Calculated properties

AuGaTe₂ (space group #122), point defect Vac_Au⁰, 32-atom cell, from the pure elements / r²SCAN / formation energy: 0.01 eV
Ba₂Cu₄GeSb₃ (space group #115), point defect Sb_Cu⁰ (site 1 of 3), 30-atom cell, from the pure elements / r²SCAN+SOC (remark: doubtful: it includes the strain energy of another functional's geometry) / formation energy: 1.53 eV
GaPtSc (space group #187), point defect Ga_Pt⁰, 36-atom cell, from the pure elements / GGA-PBEsol / formation energy: 0.83 eV
HfNbTe₈Zr₂ (space group #2), point defect Te_Zr⁰, 24-atom cell, from the pure elements / rVV10 / formation energy: 3.61 eV
Ge₁₃Sn (space group #44), point defect Geᵢ⁰, 28-atom cell, Sn-rich / MACE-MPA-0 (machine-learned potential) / formation energy: 2.44 eV
CdHgSTe (space group #160), point defect Vac_Te⁰ (next to 3 Cd and 1 Hg), 32-atom cell, from the pure elements / OFR2 (remark: doubtful: it includes the strain energy of another functional's geometry) / formation energy: 1.59 eV
ordered Sn₀.₄Ge₀.₆Te (space group #8), point defect Cuᵢ⁰, 40-atom cell, from the pure elements / LAK (remark: doubtful: it includes the strain energy of another functional's geometry) / formation energy: 1.58 eV
CGe₅Si₃Sn₃ (space group #8), point defect Vac_Sn⁰ (next to 1 C), 36-atom cell, from the pure elements / HSE (remark: doubtful: it includes the strain energy of another functional's geometry) / formation energy: 2.88 eV
Al₃Cu₂PdZr₃ (space group #157), point defect Cu_Al⁰, 27-atom cell, from the pure elements / optB88-vdW (remark: doubtful: it includes the strain energy of another functional's geometry) / formation energy: 1.09 eV
Ba3Ga4Si2 (space group C2/m), neutral Ga vacancy (next to 1 Ga and 2 Si), 27-atom cell, from the pure elements / GGA-PBEsol / formation energy: 1.77 eV
Al₈CaMg₃ (space group #156), point defect Vac_Al⁰ (site 3 of 4), 36-atom cell, from the pure elements / r²SCAN / formation energy: 0.82 eV
HfMgSc₂ (space group #123), point defect Hf_Mg⁰, 48-atom cell, from the pure elements / PET-MAD-S 1.6 (machine-learned potential) / formation energy: 0.96 eV
Ag₂Pd₉Pt (space group #123), point defect Ag_Pd⁰ (site 2 of 4), 24-atom cell, from the pure elements / HSE (remark: doubtful: it includes the strain energy of another functional's geometry) / formation energy: -0.17 eV
Ga5AlN6 (space group Pm), neutral O interstitial, 24-atom cell, from the pure elements / GGA-PBEsol / formation energy: 1.40 eV
Ba₂FeO₆Ti (space group #225), point defect Vac_Fe⁰, 40-atom cell, from the pure elements / GGA-PBEsol / formation energy: 6.81 eV
CaCoIrSi₂ (space group #119), point defect Vac_Si⁰, 25-atom cell, from the pure elements / r²SCAN / formation energy: 3.80 eV